Calculations on NiCuGa (P3m1) (on the lattice of NiCuAl) with DFT-LDA yield a near-Fermi-level density of states (DOS, window half-width ≈ 0.2 eV) of 0.540 states/eV per atom and an avg. Fermi velocity v_F of 4.942 10⁵ m/s.
Calculations on WGeC2 (P-4m2) with r²SCAN yield a near-Fermi-level density of states (DOS, window half-width ≈ 0.2 eV) of 0.474 states/eV per atom, an avg. Fermi velocity v_F of 5.611 10⁵ m/s, a Drude ħω_p (rms average over x, y and z) of 5.872 eV, a bare in-plane plasma frequency ω_p,ab of 6.201 eV, an unscreened plasma frequency along c of 5.152 eV and a directionally averaged resistivity–mean free path product of 8.715 10⁻¹⁶ Ω m².